- chalcopyrite zinc tin arsenide (I-42d, no. 122), substitutional rhenium on the tin site, 1 in 8: r2SCAN+D3(BJ) net spin moment of the cell 1 μB, largest spin moment on one atom 0.580 μB
- PoI4 (P-1), Se substituting for I (2-fold site), 1 in 24: HLE16 net spin moment of the cell 0.997 μB, largest spin moment on one atom 0.438 μB
- WZ indium phosphide, substitutional tellurium on the indium site, 1 in 24: DFT (r2SCAN) net spin moment of the cell 1 μB, largest spin moment on one atom 0.270 μB
- CoTcCl6 (P-31m), neutral Cl vacancy, 24-atom cell: rVV10 net spin moment of the cell 5 μB, largest spin moment on one atom 2.261 μB
- half-Heusler TiPtGe (F-43m, no. 216), substitutional cobalt on the titanium site, 1 in 8: DFT (r2SCAN) net spin moment of the cell 4.999 μB, largest spin moment on one atom 2.504 μB
- Cs2PdH4 (P4_2/mnm, no. 136), neutral native hydrogen interstitial, 28-atom cell: DFT-LDA net spin moment of the cell 1 μB, largest spin moment on one atom 0.289 μB
- Mo2S2SeTe, substitutional phosphorus on the selenium site in a sheet, 1 in 6: r2SCAN+rVV10 net spin moment of the cell 1 μB, largest spin moment on one atom 0.231 μB
- zirconium germanate (C2/c, no. 15), substitutional manganese on the zirconium site, 1 in 4: DFT (PBEsol) (remark: doubtful: it relaxed to a cell whose proportions differ from the given one's by over 8%) net spin moment of the cell 3 μB, largest spin moment on one atom 2.822 μB